DFT results

Crystal, Symmetry, Case, Method, Remark, Result
V3Se2Te4, "P3m1, trigonal", at the lattice parameters of Mo3Se2Te4, DFT (LDA), doubtful: the smearing may have much effect on the result, total magnetic moment per atom 0.13 Bohr magnetons per atom
Sn3Ge2Si3, "P3m1, trigonal", P = 2 GPa, DFT-PBEsol, -, DOS near EF (about ±0.2 eV) 0.185 states/eV per atom
Mn3Sn, P63/mmc, at 4 GPa, HSE12s, -, total magnetic moment per atom 2.84 Bohr magnetons per atom
HfRhCuZn, "I-4m2, tetragonal", -, PET-OMat-S (machine-learned potential), -, min. optical phonon freq. at Γ (imag. as negative) 109.9 1/cm